{"formula": "octafluorocyclobutane adsorbed on Si(111), with one CH3 on each top Si atom", "case": "intact molecule, surface coverage 0.87 nm^-2", "xc": "RPBE-D3//r2SCAN+rVV10", "remark": "not checked against measurements", "adsorption energy E_ads (negative = exothermic) [eV]": -0.19}
{"formula": "atomic I adsorbed on Al-terminated RuAl(100) precovered with 5.6 I per nm²", "case": "slab cell with a surface area of 1.07 nm²", "xc": "RPBE//rev-vdW-DF2", "remark": "the same calculation in rev-vdW-DF2 missed its lab check on clean surfaces", "E_ads (negative if bound) [eV]": -1.66, "change in adsorption energy relative to the clean surface (positive = weaker binding) [eV]": 1.10}
{"formula": "chd adsorbed on Ru(0001) precovered with 5.9 CH3 per nm²", "case": "1.02 nm² cell, chd: 1,3-cyclohexadiene", "xc": "r2SCAN+rVV10//rev-vdW-DF2", "remark": "the same calculation in rev-vdW-DF2 missed its lab check on clean surfaces", "E_ads (negative if bound) [eV]": -1.53, "change in adsorption energy relative to the clean surface (positive = weaker binding) [eV]": 1.35}
{"formula": "SiMe4 adsorbed on amorphous Al2O3 with 7.2 F per nm²", "case": "intact molecule, surface coverage 0.90 nm^-2", "xc": "HSE06-D3//r2SCAN+rVV10", "remark": "not checked against measurements; one small patch, and a learned potential made the glass; the surface is metastable, as it has a lower form", "adsorption energy E_ads (negative = exothermic) [eV]": -0.70}
{"formula": "Al(CH3CH(CH2)CH3)3 adsorbed on Al/Sc-terminated Al3Sc(111) precovered with 2.5 CH3CH(CH2)CH3 per nm²", "case": "slab cell with a surface area of 2.03 nm²", "xc": "RPBE//rev-vdW-DF2", "remark": "the same calculation in rev-vdW-DF2 missed its lab check on clean surfaces", "E_ads (negative if bound) [eV]": 2.14, "change in adsorption energy relative to the clean surface (positive = weaker binding) [eV]": 1.77}
{"formula": "CH3NCH2 adsorbed on C-precovered (11.4 nm⁻²) Al-terminated Al3Ti(110)", "case": "slab cell with a surface area of 1.4 nm²", "xc": "r2SCAN+rVV10//rev-vdW-DF2", "remark": "the same calculation in rev-vdW-DF2 missed its lab check on clean surfaces; the surface itself rearranges; may include a further rebuilding of the surface", "E_ads (negative if bound) [eV]": -2.71, "change in adsorption energy relative to the clean surface (positive = weaker binding) [eV]": -1.28}
{"formula": "SiHCl3 on freestanding 1L-WSe2", "case": "intact molecule, surface coverage 0.66 nm^-2", "xc": "r2SCAN+rVV10", "remark": "not checked against measurements", "adsorption energy E_ads (negative = exothermic) [eV]": -0.37}
{"formula": "HCOOH adsorbed on NH2/NH3-terminated GaN(0001), 3 NH2 and 1 NH3 per 4 top Ga atoms", "case": "intact molecule, surface coverage 0.95 nm^-2", "xc": "HSE06-D3//r2SCAN+rVV10", "remark": "not checked against measurements; the slab has an unscreened polarization field; at best metastable, as a reacted form is lower in r2SCAN+rVV10", "adsorption energy E_ads (negative = exothermic) [eV]": -0.60}